First-principles data

Crystal  Symmetry  Case  Method  Result
BaAuBi  P4/nmm  -  r2SCAN+rVV10  theoretical density 9.23 g/cm^3; E$_{coh}$ 3.62 eV atom⁻¹; DOS at the Fermi level 0.23 per eV per atom
ScZrP$_2$ (scandium zirconium phosphide)  R$\bar{3}$m  -  DFT-r2SCAN  theoretical density 4.43 g/cm^3; decomposition energy (negative if stable) 7 meV per atom; E$_{coh}$ 5.75 eV atom⁻¹; DOS at the Fermi level 0.38 per eV per atom
BeSiAs2  Pmc21  -  r2SCANh  mean atomic volume 18.8 Å³ per atom
Se–Al defect in Si (thickness 4 µm, doping 5e14 cm⁻³)  -  -  drift-diffusion with capture rates from HSE06-corrected PBE levels and PBE couplings  log10 of the current density in the dark -19.3 A/cm²
Ba$_2$ZnAsN  P$\bar{1}$  -  DFT-r2SCAN  theoretical density 5.43 g/cm^3; decomposition energy (negative if stable) 67 meV per atom; E$_{coh}$ 3.51 eV atom⁻¹
CuScSe$_2$ (copper scandium selenide)  C2/m  point defect V$_\text{Se}$[0], Se-rich  DFT-r2SCAN  formation enthalpy 3.42 eV
Th$_2$Hf$_2$GeSb(001) slab  I4mm  -  DFT-r2SCAN  surface energy σ 1.07 J/m²
Cu–0.18% Nb with a grain size of 200 nm and Σ5(100) twist grain boundaries  -  -  VASP (PBEsol) with Borisov's relation  solvent diffusion activation energy in the segregant-covered boundary 1.13 eV; grain-interior solute concentration 0.144 at%; E$_{seg}$ -0.708 eV; base-10 logarithm of the lifetime in hours 4.93
CuAlHfSe$_4$ (copper aluminum hafnium selenide)  I$\bar{4}$  -  r2SCAN+rVV10  theoretical density 5.65 g/cm^3; E$_{coh}$ 4.52 eV atom⁻¹
SrSbF$_5$  Pbcm  -  DFT-r2SCAN  ΔH$_f$ -3.27 eV atom⁻¹
Ta4Ni2C  Fd-3m  -  DFT-r2SCAN  ΔH$_f$ -0.47 eV atom⁻¹
ScGaAl$_2$O$_6$ (scandium gallium aluminum oxide)  R$\bar{3}$  -  DFT-r2SCAN  ΔH$_f$ -3.09 eV atom⁻¹